Calculated properties

r²SCAN gives MnCo₅Ga₄ (P4/mmm) a largest local moment of 3.30 μ_B, a spontaneous magnetization of 0.48 T, an unsigned degree of spin polarisation at EF of 11 % and an energy of the lowest non-ferromagnetic order relative to the ferromagnetic state of 6 meV per magnetic atom.
r²SCAN+U predicts that CaZn7Ni8O16 (R-3m) has a largest local moment of 1.68 μ_B, a spontaneous magnetization of 0.00 T and an energy of the lowest non-ferromagnetic order relative to the ferromagnetic state of -6 meV per magnetic atom.
HSE06 gives K₃LiPtO₄ (C2/c) (remark: the magnetic order is undecided) a largest local moment of 0.73 μ_B, a spontaneous magnetization of 0.00 T and an energy of the lowest non-ferromagnetic order relative to the ferromagnetic state of -1 meV per magnetic atom.
r²SCAN predicts that Mn₅Ga₂Al (I4/mmm) has a largest local moment of 3.81 μ_B, a spontaneous magnetization of 0.00 T, an unsigned degree of spin polarisation at EF of 0.00 % and an energy of the lowest non-ferromagnetic order relative to the ferromagnetic state of -67 meV per magnetic atom.
r²SCAN+rVV10 predicts that Gd₂In₃Sn₃ (Pmmm) has a largest local moment of 7.15 μ_B, a spontaneous magnetization of 0.00 T, an unsigned degree of spin polarisation at EF of 0.00 % and an energy of the lowest non-ferromagnetic order relative to the ferromagnetic state of -33 meV per magnetic atom.
r²SCAN gives Y4MgS2 (Cmcm) (remark: the magnetic order is undecided) a largest local moment of 0.05 μ_B, a spontaneous magnetization of 0.03 T and an unsigned degree of spin polarisation at EF of 0.00 %.
r²SCAN gives Sc6NpO12 (R-3) (remark: the magnetic order is undecided) a largest local moment of 1.01 μ_B, a spontaneous magnetization of 0.05 T and an energy of the lowest non-ferromagnetic order relative to the ferromagnetic state of 0.0 meV per magnetic atom.
r²SCAN gives cerium carbodiimide (C2/m) (remark: the magnetic order is undecided) a largest local moment of 0.95 μ_B and a spontaneous magnetization of 0.15 T.
r²SCAN gives NiIn₁₂V₃O₂₈ (Imm2) (remark: the magnetic order is undecided) a largest local moment of 0.35 μ_B, a spontaneous magnetization of 0.02 T and an energy of the lowest non-ferromagnetic order relative to the ferromagnetic state of 0.0 meV per magnetic atom.
HSE06 predicts that TiMoN₂ (P-6m2) (remark: the magnetic order is undecided) has a largest local moment of 0.16 μ_B, a spontaneous magnetization of 0.10 T and an energy of the lowest non-ferromagnetic order relative to the ferromagnetic state of 7.4 meV per magnetic atom.
r²SCAN+D4 gives Pt₃VC₃₂S₁₆F₄₈ (P-1) (remark: the magnetic order is undecided) a largest local moment of 1.23 μ_B and a spontaneous magnetization of 0.01 T.
r²SCAN gives fresnoite-type Rb₂V₃O₈ (remark: the magnetic order is undecided) a largest local moment of 0.61 μ_B, a spontaneous magnetization of 0.05 T and an energy of the lowest non-ferromagnetic order relative to the ferromagnetic state of 0.0 meV per magnetic atom.
r²SCAN gives Mn₄Fe₂Ga₃ (I4/mmm) a largest local moment of 3.45 μ_B, a spontaneous magnetization of 0.00 T, an unsigned degree of spin polarisation at EF of 0.00 % and an energy of the lowest non-ferromagnetic order relative to the ferromagnetic state of -11 meV per magnetic atom.
r²SCAN+U predicts that CaNiO₂ (R-3m) has a largest local moment of 1.70 μ_B, a spontaneous magnetization of 0.00 T and an energy of the lowest non-ferromagnetic order relative to the ferromagnetic state of -1 meV per magnetic atom.
r²SCAN+rVV10 gives Mg₂₄Zn₇CrTe₃₂ (P-42m) (remark: the magnetic order is undecided) a largest local moment of 3.64 μ_B, a spontaneous magnetization of 0.02 T and an energy of the lowest non-ferromagnetic order relative to the ferromagnetic state of 0.0 meV per magnetic atom.
PBEsol predicts that Pb₇MnZr₈O₂₄ (Pm) (remark: the magnetic order is undecided) has a largest local moment of 3.90 μ_B, a spontaneous magnetization of 0.11 T and an energy of the lowest non-ferromagnetic order relative to the ferromagnetic state of 0.0 meV per magnetic atom.